DFT results

1. otherwise H-covered Si(110), reaction GeH3SiH3(g) → GeH3* + SiH3* (dissociative adsorption) at two bonded surface atoms (bare Si and bare Si), 1.25 nm² cell: HSE06-D3(BJ)//r²SCAN+rVV10 with a ωB97M-V cluster correction (remark: not checked against measurements) adsorption energy before reaction (negative if bound) -0.62 eV, reaction energy (from the separated reactants to the product) -2.67 eV